Calculated properties

Q: What does r²SCAN give for Pt<sub>3</sub>Ga<sub>2</sub>Bi (Cmcm)?
A: The Pt 5d PDOS at E<sub>F</sub> (states/eV/Pt atom) is 0.23, the Ga 4s PDOS at E<sub>F</sub> (states/eV/Ga atom) is 0.078, the Ga 4p PDOS at E<sub>F</sub> (states/eV/Ga atom) is 0.31, the Bi 6s PDOS at E<sub>F</sub> (states/eV/Bi atom) is 0.074 and the Bi 6p PDOS at E<sub>F</sub> (states/eV/Bi atom) is 0.48.

Task: estimate the r²SCAN result for PdCu5 (C2/m).
Answer: Pd 4d PDOS at E<sub>F</sub> (states/eV/Pd atom) 0.21 and Cu 3d PDOS at E<sub>F</sub> (states/eV/Cu atom) 0.11

Task: estimate the r²SCAN result for MnNi<sub>4</sub> (I4/m).
Answer: Mn 3d PDOS at E<sub>F</sub> (states/eV/Mn atom) 0.25 and Ni 3d PDOS at E<sub>F</sub> (states/eV/Ni atom) 0.75

Q: What does r²SCAN give for Au<sub>2</sub>CuSi (Imm2)?
A: The Au 5d PDOS at E<sub>F</sub> (states/eV/Au atom) is 0.098, the Cu 3d PDOS at E<sub>F</sub> (states/eV/Cu atom) is 0.070 and the Si 3p PDOS at E<sub>F</sub> (states/eV/Si atom) is 0.45.